Formula, Case, Method, Remark, min. Si-Ni bond distance [angstrom], Longest Si–Ni bond length [angstrom], Si-Si bond distance [angstrom], Bond length between surface Si and adsorbate N [angstrom]
"NiSi(010) (clean surface, Pnma indexing, b = shortest axis)", "surface Si atom (bonded to 5 Ni and Si, and to N of the adsorbate; 1.6 Å below the adsorbate-free surface's top heavy atom) beside reacted NF3 (split into N (on Ni and Si) and 3 × F (on Si)), coverage 0.89 per nm²", r²SCAN+rVV10, "the thin slab distorts; the surface is metastable, as it has a lower form; other products may be lower", 2.27, 2.41, 2.61, 1.79